Simulation summary

Task: estimate the LDA result for triclinic Mg$_4$Pb$_4$TeS$_3$Se$_4$ (P1, No. 1) (remark: doubtful: it includes the strain energy of another functional's geometry).
Answer: alloy formation enthalpy from the C2/m parent compounds MgPbSSe and MgPbTeSe 13.25 meV atom⁻¹